Calculated properties

| Compound | System | Method | Remark | Quadrupole coupling C_Q of ¹⁷O [MHz] | Field-gradient asymmetry η |
|---|---|---|---|---|---|
| amorphous InGaZnO4 | O atom (bonded to 1 In, 1 Ga and 1 Zn; 3.40 Å from the defect) at an O vacancy holding one H (charge +1; as H on metal; the missing O was bonded to 1 In, 2 Ga and 1 Zn; nearest metals Zn at 2.0 Å, Ga at 2.2 Å, In at 2.3 Å, Zn at 3.3 Å and Ga at 3.4 Å) | r2SCAN | such values missed their lab check; a learned potential made the glass; includes a lasting rearrangement of the glass; the sign means little, as η is near 1 | 4.09 | 0.94 |